DFT results

crystal	space group	system	method	remark	result
cubic Zr2Co6B	Fm-3m, cubic	neutral point defect Zr_Co, 36-atom cell, μi = μi(pure element)	r²SCAN+rVV10	doubtful: it includes the strain energy of another functional's geometry	formation enthalpy 1.97 eV
cubic TiNb3	Fm-3m, cubic	-	v2-sregTM	-	near-Fermi-level density of states (DOS, window half-width ≈ 0.4 eV) 1.655 states/eV per atom